We ran SevenNet-l3i5 (machine-learned potential) on BeGeAs2 [R3m] and found that its lowest optical phonon at the zone centre (negative if imaginary) is 61.67 cm⁻¹.
We ran EAM (force field) on TiTa2W3 [P2/m] and found that its lowest optical phonon at the zone centre (negative if imaginary) is 76.33 cm⁻¹.
We ran PET-MAD-S 1.6 (machine-learned potential) on ordered TlCl0.5Br0.5 [R-3m] and found that its lowest optical phonon at the zone centre (negative if imaginary) is 32.84 cm⁻¹.
We ran PET-OMat-S+D3(BJ) (machine-learned potential) on Ga3In3Se4Te2 [Cm] and found that its lowest optical phonon at the zone centre (negative if imaginary) is 37.07 cm⁻¹.
When Bi3SbSe2Te4 [Cm] is calculated with SevenNet-0+D3(BJ) (machine-learned potential), the lowest optical phonon at the zone centre (negative if imaginary) is 28.83 cm⁻¹.
We ran DFT (PBEsol) on ordered TaAs0.5P0.5 [Imm2] and found that its lowest optical phonon at the zone centre (negative if imaginary) is 130.9 cm⁻¹.
When GeSn2N4 [P21/m] is calculated with DFT (PBEsol), the lowest optical phonon at the zone centre (negative if imaginary) is 61.83 cm⁻¹.
When WGeSi [Cm] is calculated with MACE-MPA-0 (machine-learned potential), the lowest optical phonon at the zone centre (negative if imaginary) is 116.2 cm⁻¹.
When YGaPb [P-62m] is calculated with SevenNet-0 (machine-learned potential), the lowest optical phonon at the zone centre (negative if imaginary) is 33.15 cm⁻¹.
When AlCuAg [I4mm] is calculated with DFT (PBE), the lowest optical phonon at the zone centre (negative if imaginary) is 134.2 cm⁻¹.
When CdGeN2 [P3m1] is calculated with DFT (PBEsol), the lowest optical phonon at the zone centre (negative if imaginary) is 81.95 cm⁻¹.
We ran PET-OMAD-S (machine-learned potential) on Hf5CN4 [I4/m] and found that its lowest optical phonon at the zone centre (negative if imaginary) is 133.0 cm⁻¹.
We ran DFT (PBE) on SnGeSb2Te5 [Cm] and found that its lowest optical phonon at the zone centre (negative if imaginary) is -62.64 cm⁻¹.
When ordered Ga0.6Al0.4As0.2Sb0.8 [Cm] is calculated with DFT (PBEsol), the lowest optical phonon at the zone centre (negative if imaginary) is 48.23 cm⁻¹.
When Co2ThAs2 [P4/nmm] is calculated with MACE-MPA-0 (machine-learned potential), the lowest optical phonon at the zone centre (negative if imaginary) is 70.72 cm⁻¹.
When ordered Cd0.25Hg0.5Zn0.25S [Cm] is calculated with MACE-MPA-0 (machine-learned potential), the lowest optical phonon at the zone centre (negative if imaginary) is 25.20 cm⁻¹.
We ran SevenNet-0+D3(BJ) (machine-learned potential) on a sheet of PbFCl-type SrFI (1-layer) and found that its lowest optical phonon at the zone centre (negative if imaginary) is 42.67 cm⁻¹.
We ran PET-MAD-S 1.6 (machine-learned potential) on Zr2HfN3 [C2/m] and found that its lowest optical phonon at the zone centre (negative if imaginary) is 102.4 cm⁻¹.
We ran PET-OMAD-S+D3(BJ) (machine-learned potential) on ScYCl6 [R3] and found that its lowest optical phonon at the zone centre (negative if imaginary) is 60.25 cm⁻¹.
When TaNbRu2 [P4/mmm] is calculated with DFT (PBE), the lowest optical phonon at the zone centre (negative if imaginary) is 108.2 cm⁻¹.
When ZrTiCrN3 [Imm2] is calculated with MACE-MPA-0 (machine-learned potential), the lowest optical phonon at the zone centre (negative if imaginary) is 119.6 cm⁻¹.
We ran DFT (PBEsol) on ordered Mg0.4Hg0.4Zn0.2Te [Cm] and found that its lowest optical phonon at the zone centre (negative if imaginary) is 23.57 cm⁻¹.
We ran DFT (PBEsol) on ordered RuGe0.5Si0.5 [P21] and found that its lowest optical phonon at the zone centre (negative if imaginary) is 135.7 cm⁻¹.
When Sn8AuPt [C222] is calculated with PET-MAD-S 1.6 (machine-learned potential), the lowest optical phonon at the zone centre (negative if imaginary) is 45.29 cm⁻¹.
When GeSi2C2Sn [I-4m2] is calculated with MACE-MPA-0 (machine-learned potential) (remark: doubtful: it relaxed to a cell whose proportions differ from the given one's by over 8%), the lowest optical phonon at the zone centre (negative if imaginary) is 104.0 cm⁻¹.
We ran MACE-MPA-0 (machine-learned potential) on FeTeS [Pmn21] (remark: doubtful: it relaxed to a cell whose proportions differ from the given one's by over 8%) and found that its lowest optical phonon at the zone centre (negative if imaginary) is 92.06 cm⁻¹.
When MoW2Si6 [I4/mmm] is calculated with DFT (PBEsol), the lowest optical phonon at the zone centre (negative if imaginary) is 116.9 cm⁻¹.
When TiBrCl [P4/nmm] is calculated with SevenNet-l3i5 (machine-learned potential), the lowest optical phonon at the zone centre (negative if imaginary) is -90.27 cm⁻¹.
We ran DFT (PBEsol) on AlIn2As2Sb [P3m1] and found that its lowest optical phonon at the zone centre (negative if imaginary) is 33.97 cm⁻¹.
We ran DFT (PBE) on ZrTiN [Cmmm] and found that its lowest optical phonon at the zone centre (negative if imaginary) is 69.53 cm⁻¹.
We ran PET-MAD-S 1.6 (machine-learned potential) on ordered WSi1.5Ge0.5 [Amm2] and found that its lowest optical phonon at the zone centre (negative if imaginary) is 153.4 cm⁻¹.
When CaSrPCl [P4/mmm] is calculated with DFT (PBEsol), the lowest optical phonon at the zone centre (negative if imaginary) is 91.03 cm⁻¹.